Within r²SCAN, Al<sub>2</sub>RuTi (space group F-43m) is found to have a minimum ruthenium–aluminum bond distance d<sub>min</sub> of 2.65 angstrom, a minimum titanium–aluminum bond distance d<sub>min</sub> of 2.65 angstrom and a minimum titanium–ruthenium bond distance d<sub>min</sub> of 2.65 angstrom. SrCrOsO6 (space group P312) was studied in r²SCAN, where its minimum osmium–oxygen bond distance d<sub>min</sub> equals 1.90 angstrom, its minimum chromium–oxygen bond distance d<sub>min</sub> equals 1.92 angstrom and its minimum strontium–oxygen bond distance d<sub>min</sub> equals 2.54 angstrom.